DFT results

* SrCaY2Co2Ru2Si4 [P2221]: r2SCAN bulk modulus 43 GPa
* In4SnS4 [Pa-3]: HSEsol calculated least direct gap 2.18 eV, calculated band gap with spin-orbit coupling 2.11 eV, density 4.95 g/cm³, energy above competing phases -32 meV/atom [experimental value: In4SnS4 (cubic): density 4.981 g/cm³ (calculated from X-ray cell)]